When a (100) slab of La-Ni-Ga compound La₂Ni₂Ga in P4/mbm, No. 127 (7.2 Å thick layer) is calculated with r²SCAN+rVV10, the work function φ is 2.60 eV. We ran DFT-HSE06 on the (110) surface of LiMgN in F-43m (7.0 Å film) and found that its mean nearest-neighbour distance is 2.073 Å, its film thickness (nucleus to nucleus) is 5.830 Å and its shortest interatomic distance is 2.051 Å. We ran MS-PBEl on neutral V_Ag in barium silver zinc germanide Ba₂AgZn₄Ge₃ in P4̄m2, No. 115 (relative to the pure elements, supercell of 40 atoms) (remark: doubtful: it includes the strain energy of another functional's geometry) and found that its formation energy E_f is 0.27 eV. We ran DFT-PBEsol on the (001) surface of Cd2CuP2O8 in P-1 (19.5 Å film) and found that its net magnetization is 0.08 μB per atom. We ran DFT-PBEsol on neutral Vac_Cu (2-fold site) in vesignieite (BaH₂Cu₃V₂O₁₀) in C2/m, No. 12 (relative to the pure elements, supercell of 36 atoms) (remark: not the ground state; doubtful) and found that its formation energy E_f is 1.54 eV. We ran DFT-PBEsol on Ca₂Au₂Mg₃ZnGa₂ in C2, No. 5 (remark: doubtful: the cell and its end members may not have kept one structure) and found that its enthalpy of mixing ΔH_mix from the I4mm end members CaAuZn₂Ga and CaAuMg₂Ga is -18.66 meV atom⁻¹. When Cl_O in CdCoC₂O₆ in R3̄, No. 148 (1-in-24 replacement) is calculated with DFT-r2SCAN, the net spin magnetic moment per cell is 11 μ_B and the largest single-site spin moment (m_max) is 2.655 μ_B. We ran r²SCAN+SOC on a (100) slab of Pt-In compound Pt₄In in I4/m, No. 87 (9.4 Å thick layer) (remark: doubtful: it includes the strain energy of another functional's geometry) and found that its surface formation energy is 1.68 J/m2. We ran MN15-L on a neutral Ca-on-Al antisite in CaAlF6 in Fm-3m (32-atom cell) and found that its N(E) within ~0.4 eV of EF is 1.104 states/eV per atom. We ran DFT-r2SCAN on a (100) slab of La-Au-In-Ga compound LaAuInGa₂ in Imm2, No. 44 (6.5 Å thick layer) and found that its work function φ is 3.93 eV. When the (0001) surface of CrRh3 in P63/mmc (6.3 Å film) is calculated with mBEEF (remark: doubtful), the net magnetization is 0.21 μB per atom. We ran rVV10 on a neutral I vacancy in H4NI in P4/nmm (48-atom cell) and found that its net spin magnetic moment per cell is 0.926 μ_B and its largest single-site spin moment (m_max) is 0.019 μ_B. When Zr_Ca in CaFePN in P4/nmm, No. 129 (1-in-8 replacement) is calculated with EV93, the N(E) within ~0.4 eV of EF is 0.437 states/eV per atom. We ran PET-OMAD-S (machine-learned potential) on the (110) surface of MgRhPdZn in F-43m (4.3 Å film) and found that its surface formation energy is 1.46 J/m2. When Ru substituting for Fe in FeCo7 in Fm-3m (1 in 4) is calculated with DFT-PBEsol (remark: doubtful), the net spin magnetic moment per cell is 51.72 μ_B. When a (101̄0) slab of Sc-Ru-Zn-Ga compound Sc₄RuZnGa₂ in R3̄m, No. 166 (6.7 Å thick layer) is calculated with DFT-HSE06, the work function φ is 3.50 eV.